First-principles data

When Ga on Si's site next to interstitial Cu in α-quartz SiO2 in P3221 (charge +1, spin 1/2, about C1 symmetry, nucleus: O with 1 Si at 1.64 Å, 1 Ga at 1.90 Å and 1 Cu at 1.97 Å, 1.97 Å from the atom with the most spin) is calculated with r²SCAN on HSE06 geometries (remark: in a test radical the isotropic part was over 25% off the all-electron value), the isotropic ¹⁷O hyperfine constant A_iso is -52.5 MHz and the anisotropic ¹⁷O hyperfine coupling constant b (A∥ = a + 2b) is -17.2 MHz. We ran r2SCAN on Co replacing Mo (Co_Mo) in trimolybdenum silicide in Pm-3n and found that its Co Bader charge is -0.04 e, its local magnetic moment on Co is 1.56 μB, its relaxation volume ΔV_rel is -3.4 Å3, its nearest Co–Mo separation is 2.42 angstrom and its nearest Co–Si separation is 2.68 angstrom.